Simulation summary

Formula  Symmetry  Functional  Result
MgNiP  P-6m2  r2SCAN  enthalpy of formation -0.62 eV atom⁻¹
ordered Cs0.75Rb0.25Br  Im-3m  HSEsol  net magnetization 0.00 μ_B/atom